At the r²SCAN-L level, Ta3AuZn2 (space group P4/mmm) shows a D(E) averaged from about 0.2 eV below to about 0.2 eV above E<sub>F</sub> of 0.490 states/eV per atom.
According to hybrid DFT (HSE06), trigonal VCrC (space group P3m1, no. 156) (cell parameters taken from HfCrC) has a D(E) averaged from about 0.2 eV below to about 0.2 eV above E<sub>F</sub> of 0.694 states/eV per atom and a ⟨v<sub>F</sub>⟩ of 3.166 10⁵ m/s.